Computed values

beta-BiNbO4; DFT (r2SCAN); density 7.36 g/cm³; energy above competing phases 7 meV/atom; cohesive energy 5.62 eV/atom; vs expt.: BiNbO4 (phase not stated): density = 7.297 g/cm³ (from XRD lattice parameters)
Ca3Ga2O6 in I4/mmm, (102) surface plane; r²SCAN+rVV10; surface energy 1.26 J/m²